Calculated properties

Calculations on the interface between Rh(111) and polar orthorhombic hafnia-type ZrO₂(210) with r2SCAN+rVV10 with HSE06 band edges yield a barrier height Φ_Bn of 2.53 eV.
Calculations on Ge in place of Ga at the interface of Al(001) on GaAs(001), ending in As (1.56×10¹⁴ per cm²) with r2SCAN meta-GGA (remark: the Fermi level reaches a band edge; an idealized interface; this method failed its lab check on Si and Ge) yield an electron injection barrier at the contact of 0.04 eV and a p-type Schottky barrier height of 0.92 eV.
Calculations on the interface between Cu(001) and β-silicon nitride-type Si₃N₄(0001) with r2SCAN+rVV10 with HSE06 band edges yield a barrier height Φ_Bn of 3.66 eV.
Calculations on I4/mcm CuAl2(101) on P63mc ZnS(10-10) [4H polytype] with r2SCAN+rVV10 with HSE06 band edges (remark: this method failed a lab check: a barrier's change between two metals on one substrate) yield a barrier height Φ_Bn of 1.49 eV and a barrier height Φ_Bp of 1.95 eV.
With r2SCAN with HSE06 band edges, we obtain for TaPd₂ deposited on Si(110) (remark: this method failed its lab check) a barrier height Φ_Bn of 0.55 eV and a barrier height Φ_Bp of 0.57 eV.
With r2SCAN+rVV10 with HSE06 band edges, we obtain for Nb₄O₅(101) (P4₂/nmc) on a ThO₂(111) (Fm3̄m) substrate (remark: this method failed a lab check: a barrier's change between two metals on one substrate) a barrier height Φ_Bn of 1.94 eV and a barrier height Φ_Bp of 4.09 eV.
Calculations on SrSn(010) (Cmcm) on a RbLuSe₂(101̄4) (R3̄m) substrate with r2SCAN+rVV10 with HSE06 band edges (remark: this method failed a lab check: a barrier's change between two metals on one substrate) yield a barrier height Φ_Bn of 0.17 eV and a barrier height Φ_Bp of 2.48 eV.
With r2SCAN with HSE06 band edges, we obtain for TiNi₃ deposited on Ge(111) (remark: this method failed its lab check) a barrier height Φ_Bn of 0.59 eV and a barrier height Φ_Bp of 0.07 eV.
Calculations on PtSi on 6H-SiC(0001) with r2SCAN with HSE06 band edges (remark: this method failed its lab check) yield a barrier height Φ_Bn of 1.50 eV and a barrier height Φ_Bp of 1.41 eV.
With r2SCAN with HSE06 band edges, we obtain for HfH₂ deposited on Si(111) (remark: this method failed its lab check) a barrier height Φ_Bn of 0.25 eV and a barrier height Φ_Bp of 0.86 eV.
Calculations on Sc5Pb3 on 4H-SiC(000-1) with r2SCAN with HSE06 band edges (remark: this method failed its lab check) yield a barrier height Φ_Bn of 0.98 eV and a barrier height Φ_Bp of 2.16 eV.
Calculations on the a-Zn₀.₉Sc₀.₁O₁.₀₅/4H-SiC heterojunction with r2SCAN with hybrid band edges (remark: a learned potential made the glass; this method failed a lab check: barrier for electrons) yield a barrier height for electrons going from 4H-SiC to Zn₀.₉Sc₀.₁O₁.₀₅ of -1.766 eV.
Calculations on the interface between Au(001) and Y₂SiO₅(1̄11) with r2SCAN+rVV10 with HSE06 band edges yield a barrier height Φ_Bn of 3.60 eV.
With r2SCAN with HSE06 band edges, we obtain for Lu₃Si₅ deposited on Si(001), with Ga segregation (remark: this method failed its lab check) a barrier height Φ_Bn of 0.06 eV and a barrier height Φ_Bp of 1.06 eV.
With r2SCAN+rVV10 with HSE06 band edges, we obtain for Im-3m Mo(100) on P63cm GdInO3(10-10) (remark: this method failed a lab check: a barrier's change between two metals on one substrate; 4f levels left out) a barrier height Φ_Bn of 0.04 eV and a barrier height Φ_Bp of 3.50 eV.
With r2SCAN+rVV10 with HSE06 band edges, we obtain for AlB₂(0001) (P6/mmm) on a Li₂Te(111) (Fm3̄m) substrate (remark: this method failed a lab check: a barrier's change between two metals on one substrate) a barrier height Φ_Bn of 2.80 eV and a barrier height Φ_Bp of 0.12 eV.